With PET-MAD-S 1.6 (machine-learned potential), we obtain for InPd6La2(10-11) [P-3m1] (3.9 Å thick) a surface energy per unit area of 1.16 J m-2.
With r2SCAN+rVV10, we obtain for the (11-20) surface of RhNi2Te6 [P-31m] (10.1 Å film) (remark: doubtful: it includes the strain energy of another functional's geometry) a surface energy per unit area of 0.78 J m-2.
Calculations on the (101) surface of bct Sn [I4/mmm] (15.4 Å film) with DFT (r2SCAN) yield a surface energy per unit area of 0.35 J m-2. When Sn (I41/amd) is measured, the mean surface energy is 0.69 J/m².
With DFT (r2SCAN), we obtain for AlGa2PtLa(100) [Imm2] (17.0 Å thick) a surface energy per unit area of 1.33 J m-2.
Calculations on Bi2Mn2Ba(101) [I4/mmm] (4.3 Å thick) with hybrid DFT (HSE06) (remark: not the ground state; doubtful: it includes the strain energy of another functional's geometry) yield a surface energy per unit area of 0.53 J m-2.
Calculations on RuTa5(110) [P4/mmm] (9.1 Å thick) with r2SCAN+SOC (remark: doubtful: it includes the strain energy of another functional's geometry) yield a surface energy per unit area of 2.78 J m-2.
Calculations on brookite TiO2(010) (4.6 Å thick) with SevenNet-l3i5 (machine-learned potential) yield a surface energy per unit area of 0.58 J m-2. Experiment gives TiO2 (brookite, Pbca) a mean surface energy of 1 J/m² (calorimetry).
With rigid-ion Morse (force field), we obtain for CaGeO3(001) [C2/c] (5.4 Å thick) a surface energy per unit area of 1.23 J m-2.